Calculated properties

Compound  Symmetry  Method  Remark  Result
NbMoRu  P4/nmm  DFT (r2SCAN)  -  zz component of the Nb electric-field-gradient tensor in its principal axis system 1.18 ×10²¹ V/m²; ηQ(Nb) 0.00; modulus of the niobium nuclear quadrupole coupling e²Qq/h 9.17 MHz; highest ν_NQR(Nb) 1.53 MHz; zz component of the Mo electric-field-gradient tensor in its principal axis system 2.94 ×10²¹ V/m²; ηQ(Mo) 0.00
Zr4BiSbP2  P-6m2  DFT (r2SCAN)  metallic, and in good metals electrons carry most of the heat  bulk-to-shear modulus ratio 1.67; longitudinal speed of sound 5.37 km/s; transverse sound velocity 3.10 km/s; average sound velocity 3.44 km/s; θD 368 K; minimum lattice thermal conductivity 0.83 W/(m K)
MnCu8  I4/mmm  DFT (r2SCAN)  -  V/N 11.8 Å³/atom
CaEuRh2Sn4  Amm2  DFT (r2SCAN)  -  density of electronic states at εF 0.47 per eV per atom
Ca3Au3Al8  C2/m  DFT (r2SCAN)  -  C44 57.4 GPa; C55 37.5 GPa; C66 46.1 GPa; C15 -4.7 GPa; C25 -18.3 GPa; C35 13.5 GPa
MgRhSn  P4/nmm  DFT (r2SCAN)  -  modulus of rigidity 28.8 GPa; Young's modulus of elasticity 77.5 GPa; transverse contraction ratio 0.35; crystal density 6.99 g/cm^3; B 83.2 GPa; AU 2.7
Cs2CuMnS4  Fddd  r²SCAN+rVV10  -  effective hole mass parallel to a 0.35 m_0; hole effective mass along c 4.0 m_0
C6H12N2S4  C2/m  r²SCAN+rVV10 shifted to the HSE06 gap  -  static refractive index n(0) 1.89; high-frequency dielectric constant ε∞ 3.57; refractive index at a wavelength of 589 nm 1.96; static electronic birefringence 0.473; birefringence at 589 nm 0.587; constringence 14
Hf4NSe5  C2/m  DFT (r2SCAN)  -  reflectivity at 450 nm 41 %; reflectivity at 550 nm 43 %; reflectivity at 633 nm 41 %; reflectivity at 650 nm 40 %
C17H13NO2  P2_1  r²SCAN+rVV10  -  mean C Bader volume 9.5 Å3; mean H Bader volume 6.1 Å3; mean O Bader volume 16.3 Å3; mean N Bader volume 14.3 Å3
NpMoC2  Pnma  DFT (r2SCAN)  -  maximum ρλ over the transport axes 44.0 ×10⁻¹⁶ Ω m²
Y2Pt4InSi3  P-4m2  DFT (r2SCAN)  -  abs. cross section per particle volume (small sphere in water, 400–700 nm) 21 μm²/μm³; abs. cross section per particle volume (small sphere in water, 700–1350 nm) 8.0 μm²/μm³